Simulation summary

- Ni2TaSi in P63/mmc: r²SCAN (remark: the magnetic order is undecided) highest magnetic moment on any atom 0.45 Bohr magnetons, saturation magnetisation μ_0M_s 0.29 T, magnitude of the spin polarisation of the Fermi-level density of states 30 %, energy gain of the FM state over the most stable alternative spin configuration 3 meV per magnetic atom
- CuMgO2 in C2: r²SCAN mean atomic volume 10 A^3/atom
- Mg6Co5Zn in Imma: GGA-PBEsol mass density 4.66 g/cm³, decomposition energy (negative if stable) 22 meV/atom, electronic density of states at the Fermi level N(EF) 0.92 per eV per atom
- calcium difluoride (CaF2) in Fddd: r²SCAN formation energy -3.9 eV atom⁻¹ [observed: CaF2 (Fm-3m): formation enthalpy -1219.6 kJ/mol, or -4.2134 eV/atom]
- Mo3Te4 in R-3, non-spin-polarized: r2SCAN+rVV10 mass density 7.40 g/cm³, cohesive energy 4.29 eV atom⁻¹, electronic density of states at the Fermi level N(EF) 0.369 per eV per atom
- Lu3CuO5 in P21/m: r²SCAN formation energy -3.2 eV atom⁻¹
- Sc3B in P-3m1: r²SCAN formation energy -0.3 eV atom⁻¹
- CrSeBr in Pmmn: r2SCAN+rVV10 mass density 4.94 g/cm³, decomposition energy (negative if stable) 9 meV/atom, cohesive energy 3.59 eV atom⁻¹
- InAlTe2 in R3m: HSE06 calculated energy gap 1.3 eV
- Mg3O2S in C2/m: r2SCAN+rVV10 mass density 2.69 g/cm³, decomposition energy (negative if stable) 77 meV/atom, cohesive energy 4.88 eV atom⁻¹
- CoZnPF in I4/mmm: r2SCAN+rVV10 mean atomic volume 13 A^3/atom
- ZrGaSi in Cmcm: r²SCAN mass density 6.00 g/cm³, cohesive energy 5.02 eV atom⁻¹, electronic density of states at the Fermi level N(EF) 0.405 per eV per atom